At the r2SCAN+rVV10 level, CrMn2Te6 (space group P-31m) shows a V/N of 26.4 Å3/atom. According to DFT-r2SCAN, Ag3SeF8 (space group C222) has a V/N of 17.6 Å3/atom. According to DFT-r2SCAN, rhombohedral TbOF has a V/N of 13.3 Å3/atom. At the DFT-r2SCAN level, BiRhZr6 (space group Pm-3) shows a V/N of 21.4 Å3/atom.